{"compound": "amorphous InGaZnO4 (cooled at 270 K/ps)", "system": "In atom (neighbours O at 2.06, 2.11, 2.16, 2.19 and 2.23 Å; nearest metal In at 3.22 Å; 4.35 Å from the defect) at an O vacancy (charge +1; the missing O was bonded to 3 In and 1 Ga; nearest metals In at 2.1 Å, In at 2.3 Å, Ga at 2.7 Å, In at 2.8 Å and In at 3.6 Å)", "method": "r²SCAN", "remark": "a learned potential made the glass; it may ionize in a larger cell; this form is never the stable one in HSE06", "s-like net spin within the atom's PAW radius [electrons]": 0.005, "p component of the local spin magnetization in the PAW sphere [electrons]": 0.001, "local d spin magnetization in the PAW sphere [electrons]": 0.001}